[rev-vdW-DF2] SiHCl3 adsorbed on Si/Ti-terminated C54-TiSi2(131) (axes a < b < c) (remark: this method missed its lab check on binding energies): harmonic Gibbs free energy of adsorption at 10 Pa and 200 °C = 0.26 eV, harmonic Gibbs free energy of adsorption at 10 Pa and 300 °C = 0.50 eV, harmonic Gibbs free energy of adsorption at 10 Pa and 400 °C = 0.74 eV
[RPBE//rev-vdW-DF2] adsorbed C₂H₄ on Pt(111) (remark: the same calculation in rev-vdW-DF2 missed its lab check on binding energies): harmonic Gibbs free energy of adsorption at 10 Pa and 200 °C = 0.54 eV, harmonic Gibbs free energy of adsorption at 10 Pa and 300 °C = 0.80 eV, harmonic Gibbs free energy of adsorption at 10 Pa and 400 °C = 1.05 eV
[rev-vdW-DF2] Br(ads) on HfSi(210) (Si termination, cell axes b < c < a) (remark: this method missed its lab check on binding energies): harmonic Gibbs free energy of adsorption at 10 Pa and 200 °C = -2.54 eV, harmonic Gibbs free energy of adsorption at 10 Pa and 300 °C = -2.34 eV, harmonic Gibbs free energy of adsorption at 10 Pa and 400 °C = -2.14 eV
[r2SCAN+rVV10//rev-vdW-DF2] adsorbed SiH₃CH₃ on Mo(110) (remark: the same calculation in rev-vdW-DF2 missed its lab check on binding energies; some starts fell apart, so it may be short-lived): harmonic Gibbs free energy of adsorption at 10 Pa and 200 °C = -1.14 eV, harmonic Gibbs free energy of adsorption at 10 Pa and 300 °C = -0.88 eV, harmonic Gibbs free energy of adsorption at 10 Pa and 400 °C = -0.63 eV
[optB88-vdW//rev-vdW-DF2] Al(iPr-amd)Cl2 adsorbed on Al-terminated θ-CuAl2(001), iPr-amd: N,N'-diisopropylacetamidinate (remark: the same calculation in rev-vdW-DF2 missed its lab check on binding energies): harmonic Gibbs free energy of adsorption at 10 Pa and 200 °C = 0.36 eV, harmonic Gibbs free energy of adsorption at 10 Pa and 300 °C = 0.72 eV, harmonic Gibbs free energy of adsorption at 10 Pa and 400 °C = 1.08 eV
[r2SCAN+rVV10//rev-vdW-DF2] adsorbed HN(CH₃)₂ on the Si-terminated (011) surface of MnP-type RhSi (axis convention b < a < c) (remark: the same calculation in rev-vdW-DF2 missed its lab check on binding energies): harmonic Gibbs free energy of adsorption at 10 Pa and 200 °C = -0.48 eV, harmonic Gibbs free energy of adsorption at 10 Pa and 300 °C = -0.23 eV, harmonic Gibbs free energy of adsorption at 10 Pa and 400 °C = 0.02 eV
[rev-vdW-DF2] CH₃NH₂ adsorbed on the Al/Ir termination of IrAl(110) (remark: this method missed its lab check on binding energies): harmonic Gibbs free energy of adsorption at 10 Pa and 200 °C = 0.15 eV, harmonic Gibbs free energy of adsorption at 10 Pa and 300 °C = 0.40 eV, harmonic Gibbs free energy of adsorption at 10 Pa and 400 °C = 0.65 eV
[optB88-vdW//rev-vdW-DF2] Al(iPr-amd)I2* on the mixed Al/Co termination of CoAl(110), iPr-amd: N,N'-diisopropylacetamidinate (remark: the same calculation in rev-vdW-DF2 missed its lab check on binding energies; an adsorbate has partly split): harmonic Gibbs free energy of adsorption at 10 Pa and 200 °C = -1.97 eV, harmonic Gibbs free energy of adsorption at 10 Pa and 300 °C = -1.66 eV, harmonic Gibbs free energy of adsorption at 10 Pa and 400 °C = -1.36 eV
[RPBE//rev-vdW-DF2] SiO surface species on a NiSi₂(111) slab with silicon termination (remark: the same calculation in rev-vdW-DF2 missed its lab check on binding energies): harmonic Gibbs free energy of adsorption at 10 Pa and 200 °C = -0.87 eV, harmonic Gibbs free energy of adsorption at 10 Pa and 300 °C = -0.62 eV, harmonic Gibbs free energy of adsorption at 10 Pa and 400 °C = -0.37 eV
[optB88-vdW//rev-vdW-DF2] Ru(EtCp)2 adsorbed on Ru(0001) (remark: the same calculation in rev-vdW-DF2 missed its lab check on binding energies): harmonic Gibbs free energy of adsorption at 10 Pa and 200 °C = -0.15 eV, harmonic Gibbs free energy of adsorption at 10 Pa and 300 °C = 0.13 eV, harmonic Gibbs free energy of adsorption at 10 Pa and 400 °C = 0.41 eV
[rev-vdW-DF2] SiCl₂F₂ on the Ru/Si-terminated CsCl-type RuSi(110) surface (remark: this method missed its lab check on binding energies): harmonic Gibbs free energy of adsorption at 10 Pa and 200 °C = 0.87 eV, harmonic Gibbs free energy of adsorption at 10 Pa and 300 °C = 1.10 eV, harmonic Gibbs free energy of adsorption at 10 Pa and 400 °C = 1.33 eV
[rev-vdW-DF2] CH₃C(CH₃)NH surface species on an Al₃Ta(110) slab with aluminum termination (remark: this method missed its lab check on binding energies): harmonic Gibbs free energy of adsorption at 10 Pa and 200 °C = 0.01 eV, harmonic Gibbs free energy of adsorption at 10 Pa and 300 °C = 0.26 eV, harmonic Gibbs free energy of adsorption at 10 Pa and 400 °C = 0.50 eV
[r2SCAN+rVV10//rev-vdW-DF2] CH₂CNH adsorbed on the Ni/Si termination of NiSi(111) (remark: the same calculation in rev-vdW-DF2 missed its lab check on binding energies): harmonic Gibbs free energy of adsorption at 10 Pa and 200 °C = -1.50 eV, harmonic Gibbs free energy of adsorption at 10 Pa and 300 °C = -1.20 eV, harmonic Gibbs free energy of adsorption at 10 Pa and 400 °C = -0.91 eV
[RPBE//rev-vdW-DF2] C₂H₂ surface species on a NbSi₂(10-12) slab with silicon termination (remark: the same calculation in rev-vdW-DF2 missed its lab check on binding energies): harmonic Gibbs free energy of adsorption at 10 Pa and 200 °C = -0.79 eV, harmonic Gibbs free energy of adsorption at 10 Pa and 300 °C = -0.53 eV, harmonic Gibbs free energy of adsorption at 10 Pa and 400 °C = -0.27 eV
[optB88-vdW//rev-vdW-DF2] SiH3N(CH3)2 adsorbed on Si-terminated IrSi(011) (axes b < a < c) (remark: the same calculation in rev-vdW-DF2 missed its lab check on binding energies; a pose with a barely broken bond is lower; some starts fell apart, so it may be short-lived): harmonic Gibbs free energy of adsorption at 10 Pa and 200 °C = -0.10 eV, harmonic Gibbs free energy of adsorption at 10 Pa and 300 °C = 0.18 eV, harmonic Gibbs free energy of adsorption at 10 Pa and 400 °C = 0.45 eV
[optB88-vdW//rev-vdW-DF2] adsorbed CH₃Cl on Rh(211) (remark: the same calculation in rev-vdW-DF2 missed its lab check on binding energies): harmonic Gibbs free energy of adsorption at 10 Pa and 200 °C = 0.22 eV, harmonic Gibbs free energy of adsorption at 10 Pa and 300 °C = 0.44 eV, harmonic Gibbs free energy of adsorption at 10 Pa and 400 °C = 0.65 eV
[rev-vdW-DF2] chd adsorbed on Al-terminated Al3Ti(110), chd: 1,3-cyclohexadiene (remark: this method missed its lab check on binding energies): harmonic Gibbs free energy of adsorption at 10 Pa and 200 °C = 0.46 eV, harmonic Gibbs free energy of adsorption at 10 Pa and 300 °C = 0.72 eV, harmonic Gibbs free energy of adsorption at 10 Pa and 400 °C = 0.97 eV
[RPBE//rev-vdW-DF2] SiI₂/t-MoSi₂(112) (Si-terminated) (remark: the same calculation in rev-vdW-DF2 missed its lab check on binding energies; a pose with a barely broken bond is lower; some starts fell apart, so it may be short-lived): harmonic Gibbs free energy of adsorption at 10 Pa and 200 °C = -0.09 eV, harmonic Gibbs free energy of adsorption at 10 Pa and 300 °C = 0.18 eV, harmonic Gibbs free energy of adsorption at 10 Pa and 400 °C = 0.45 eV
[optB88-vdW//rev-vdW-DF2] Hdmap adsorbed on Cu(111), Hdmap: 1-dimethylamino-2-propanol (remark: the same calculation in rev-vdW-DF2 missed its lab check on binding energies): harmonic Gibbs free energy of adsorption at 10 Pa and 200 °C = 0.38 eV, harmonic Gibbs free energy of adsorption at 10 Pa and 300 °C = 0.65 eV, harmonic Gibbs free energy of adsorption at 10 Pa and 400 °C = 0.91 eV
[r2SCAN+rVV10//rev-vdW-DF2] adsorbed BCl₃ on W(110) (remark: the same calculation in rev-vdW-DF2 missed its lab check on binding energies): harmonic Gibbs free energy of adsorption at 10 Pa and 200 °C = -1.13 eV, harmonic Gibbs free energy of adsorption at 10 Pa and 300 °C = -0.87 eV, harmonic Gibbs free energy of adsorption at 10 Pa and 400 °C = -0.62 eV
[r2SCAN+rVV10//rev-vdW-DF2] SiH3Cl adsorbed on Co/Si-terminated CoSi(100) (remark: the same calculation in rev-vdW-DF2 missed its lab check on binding energies; the slab's lower magnetic state isn't used): harmonic Gibbs free energy of adsorption at 10 Pa and 200 °C = -0.55 eV, harmonic Gibbs free energy of adsorption at 10 Pa and 300 °C = -0.30 eV, harmonic Gibbs free energy of adsorption at 10 Pa and 400 °C = -0.05 eV
[optB88-vdW//rev-vdW-DF2] Al(Me-amd)(C2H5)2 adsorbed on Al/Rh-terminated RhAl(110), Me-amd: N,N'-dimethylacetamidinate (remark: the same calculation in rev-vdW-DF2 missed its lab check on binding energies): harmonic Gibbs free energy of adsorption at 10 Pa and 200 °C = -0.16 eV, harmonic Gibbs free energy of adsorption at 10 Pa and 300 °C = 0.19 eV, harmonic Gibbs free energy of adsorption at 10 Pa and 400 °C = 0.54 eV
[RPBE//rev-vdW-DF2] CH₂NH surface species on a CoSi₂(111) slab with silicon termination (remark: the same calculation in rev-vdW-DF2 missed its lab check on binding energies): harmonic Gibbs free energy of adsorption at 10 Pa and 200 °C = 0.49 eV, harmonic Gibbs free energy of adsorption at 10 Pa and 300 °C = 0.76 eV, harmonic Gibbs free energy of adsorption at 10 Pa and 400 °C = 1.03 eV
[optB88-vdW//rev-vdW-DF2] HI adsorbed on the Si-terminated TiSi(210) surface (b < c < a) (remark: the same calculation in rev-vdW-DF2 missed its lab check on binding energies): harmonic Gibbs free energy of adsorption at 10 Pa and 200 °C = 0.39 eV, harmonic Gibbs free energy of adsorption at 10 Pa and 300 °C = 0.61 eV, harmonic Gibbs free energy of adsorption at 10 Pa and 400 °C = 0.83 eV